DFT results

1. orthorhombic TiNbGa2 in Pmmm, #47, -1.5% biaxial strain parallel to (001): DFT (LDA) lattice constant a 2.746 Å, lattice constant b 3.862 Å, lattice constant c 5.609 Å, density 7.824 g/cm³, mean distance to the nearest neighbour 2.736 Å, shortest distance from Ga to its first shell of neighbours 2.731 Å
2. tetragonal PtGeO2 in P4mm, #99: rev-vdW-DF2 lattice constant a 3.925 Å, lattice constant c 3.622 Å, density 8.919 g/cm³, mean distance to the nearest neighbour 2.076 Å
3. tetragonal zirconium oxide sulfide in P4/nmm, #129, +1.5% biaxial strain parallel to (001): DFT-PBE lattice constant a 3.666 Å, lattice constant c 6.319 Å, density 5.447 g/cm³, mean distance to the nearest neighbour 2.382 Å, shortest distance from Zr to its first shell of neighbours 2.212 Å, longest distance from Zr to its first shell of neighbours 2.212 Å; vs measured: unstrained ZrOS (phase not stated): density 4.87 g/cm³
4. tetragonal GePb3 in P-4m2, #115, at 1 gigapascals: DFT-PBE lattice constant a 4.695 Å, density 7.716 g/cm³, mean distance to the nearest neighbour 2.851 Å, shortest distance from Ge to its first shell of neighbours 2.804 Å, longest distance from Ge to its first shell of neighbours 2.804 Å, change in volume -3.093 %
5. orthorhombic BiIr2NbS8 in Pmn21, #31: r²SCAN+D3(BJ) lattice constant a 3.571 Å, lattice constant b 12.05 Å, lattice constant c 11.48 Å, density 6.341 g/cm³, mean distance to the nearest neighbour 2.415 Å, shortest distance from S to its first shell of neighbours 2.311 Å
6. monoclinic Hf4Zr2CN5 in Cm, #8: DFT-r2SCAN lattice constant a 16.73 Å, lattice constant b 3.223 Å, lattice constant c 5.592 Å, density 11.43 g/cm³, mean distance to the nearest neighbour 2.252 Å, β of the conventional cell 109.4 °
7. tetragonal Sr3HfTi2O9 in P4/mmm, #123: DFT-r2SCAN lattice constant a 3.994 Å, lattice constant c 11.89 Å, density 5.961 g/cm³, mean distance to the nearest neighbour 2.128 Å, shortest distance from Ti to its first shell of neighbours 1.924 Å, longest distance from Ti to its first shell of neighbours 1.997 Å
8. orthorhombic ErCo6Ga6 in Immm, #71: DFT-PBE lattice constant a 5.041 Å, lattice constant b 8.160 Å, lattice constant c 8.615 Å
9. hexagonal AuNi4In3 in P-6m2, #187, at 5 gigapascals: DFT-PBEsol lattice constant a 2.878 Å, lattice constant c 17.37 Å, density 10.34 g/cm³, mean distance to the nearest neighbour 2.533 Å, mean distance from the Ni site to its 3 nearest neighbours 2.369 Å
10. rhombohedral MgZnO2 in R-3m, #166, -2% axial strain in the [0001] direction: DFT-PBEsol lattice constant a 3.022 Å, lattice constant c 14.33 Å, density 5.349 g/cm³, mean distance to the nearest neighbour 2.105 Å, shortest distance from O to its first shell of neighbours 2.096 Å, longest distance from O to its first shell of neighbours 2.133 Å
11. Sr2ZrRuO6 in I4/m: DFT-r2SCAN lattice constant a 5.667 Å, lattice constant c 8.123 Å, density 5.901 g/cm³, mean distance to the nearest neighbour 2.125 Å, shortest distance from Zr to its first shell of neighbours 2.072 Å, longest distance from Zr to its first shell of neighbours 2.074 Å
12. monoclinic Cu3Zn2Al5 in Cm, #8, +1.2% axial strain in the [001] direction: DFT-PBEsol lattice constant a 12.07 Å, lattice constant b 4.138 Å, lattice constant c 7.114 Å, density 5.208 g/cm³, mean distance to the nearest neighbour 2.480 Å, shortest distance from Zn to its first shell of neighbours 2.481 Å
13. orthorhombic SrCa in Pmma, #51: DFT-PBEsol lattice constant a 6.630 Å, lattice constant b 4.007 Å, lattice constant c 6.966 Å, density 2.292 g/cm³, mean distance to the nearest neighbour 3.975 Å, shortest distance from Ca to another atom 3.975 Å
14. cubic Nb2Cd3As4 in P-43m, #215: DFT-r2SCAN lattice constant a 6.022 Å, density 6.256 g/cm³, mean distance to the nearest neighbour 2.584 Å
15. In2PAs in P-4m2, -3% biaxial strain in the (001) plane: DFT-PBE lattice constant a 4.163 Å, lattice constant c 6.262 Å, density 5.134 g/cm³, mean distance to the nearest neighbour 2.589 Å, shortest distance from In to its first shell of neighbours 2.573 Å, longest distance from In to its first shell of neighbours 2.637 Å
16. rhombohedral ZrMoN2 in R-3m, #166: DFT-PBEsol lattice constant a 3.164 Å, lattice constant c 14.91 Å, density 8.292 g/cm³, mean distance to the nearest neighbour 2.203 Å